Computed values

DSH run on MgS [P42/mnm] finished: calculated band gap = 5.60 eV
PET-MAD-S 1.6 (machine-learned potential) run on MgCdO2 [R-3m] finished: mean lattice thermal conductivity at 300 K = 8.752 W/(m K), lattice thermal conductivity across the c axis at 300 K = 8.682 W/(m K), lattice thermal conductivity along the c axis at 300 K = 8.890 W/(m K), mean lattice thermal conductivity at 300 K with a single isotope of each element = 8.962 W/(m K)
DFT (r2SCAN) run on TaMo5 [Cmmm], +2% biaxial strain in the (001) plane finished: lowest optical phonon at the zone centre (negative if imaginary) = 154.0 cm⁻¹
PET-OMat-S (machine-learned potential) run on ZrSc7Sn4 [I-42m] finished: lowest optical phonon at the zone centre (negative if imaginary) = 77.71 cm⁻¹
hybrid DFT (HSE06) run on Mg3Zn2Cu [Cmmm], on the lattice of Mg3Au2Cu finished: lowest optical phonon at the zone centre (negative if imaginary) = 40.48 cm⁻¹
DFT (r2SCAN) run on SnSi5 [Imm2] (remark: doubtful) finished: mean electron mass = 0.26 electron masses
DFT (PBEsol) run on Zr3In [P63/mmc] finished: density of states within about 0.2 eV of the Fermi level = 0.962 states/eV per atom, shear modulus (Hill average) = 43.06 GPa, Young's modulus (Hill average) = 113.6 GPa, elastic constant C11 = 163.6 GPa, elastic constant C12 = 86.96 GPa, elastic constant C13 = 61.96 GPa
mBEEF run on Hf3ZrN4 [P4/mmm] finished: volume = 11.4 Å³ per atom